With DD-PBE0 on HSE06 geometries, we obtain for a Na_Ga center in wurtzite gallium mononitride (charge -1, spin 1/2, about Cs symmetry, nucleus: Na with 4 N at 2.19 to 2.26 Å, part of the defect, 2.26 Å from the atom with the most spin) a CQ(²³Na) of 5.97 MHz and a Voronoi spin population of the atom of 0.023 electrons.